* SrAlO$_3$ in Pm$\bar{3}$m: PBEsol+D3(BJ) bulk modulus B 171 GPa
* BiAsSe(110) surface in Pnma, film 7.0 angstroms in thickness: mBEEF ionisation energy 5.0 eV
* LaW2Si2C in P4/mmm, Bi substituting for Si, 1 in 8: MS0 DOS within ~0.4 eV of E$_F$ 0.448 states/eV per atom
* IrSn2 in Fm-3m, Co substituting for Ir, 1 in 8: SCAN DOS within ~0.4 eV of E$_F$ 0.439 states/eV per atom
* GeSi$_5$(010) surface in P2$_1$/m, H-capped slab of thickness 7.7 Å: HISS electron affinity 3.2 eV
* Mg$_2$CdTe$_3$ in Cc: HISS theoretical lowest direct bandgap 3.017 eV
* MgCdZnHgS$_4$ in I$\bar{4}$: r2SCAN0 theoretical E$_{gap}$ 3.3 eV
* Sc$_3$VRu$_4$ in P4/mmm: PBEsol DOS within ~0.2 eV of E$_F$ 0.510 states/eV per atom, polycrystalline shear modulus in the Voigt-Reuss-Hill approximation 79.00 GPa, isotropic Young's modulus in the Voigt–Reuss–Hill (VRH) scheme 206.7 GPa, elastic stiffness coefficient c$_{11}$ 338.5 GPa, elastic stiffness coefficient c$_{12}$ 104.2 GPa, elastic stiffness coefficient c$_{13}$ 108.2 GPa
* Cd$_8$O$_2$SeS$_5$ in Pm: BEEF-vdW V/N 24 Å³/atom
* Hf$_6$CN$_5$(010) surface in Cmmm, film 13.6 angstroms in thickness: r2SCAN+rVV10+SOC (remark: doubtful: it includes the strain energy of another functional's geometry) surface formation energy 1.8 J/m2
* Cs$_3$ReO$_4$ in Imm2, Ru substituting for Re (RuRe), 1 out of 4: PBEsol total spin magnetic moment of the cell 1 Bohr magnetons, maximum spin magnetic moment on a single atom 0.488 Bohr magnetons
* V4Rh in C2/m, (010) surface, 6.2 Å film: r2SCAN+SOC DOS within ~0.2 eV of E$_F$ 1.110 states/eV per atom